{"formula": "Pt3Cu2Al10", "sg": "I4/mmm", "case": "Co_Cu, on 1 of 4 sublattice sites", "xc": "LDA", "density of states within about 0.4 eV of the Fermi level [states/eV per atom]": 0.401}
{"formula": "Y4Ag", "sg": "I4/m", "case": "Pb_Ag, on 1 of 5 sublattice sites", "xc": "r2SCAN+SOC", "density of states within about 0.4 eV of the Fermi level [states/eV per atom]": 1.282}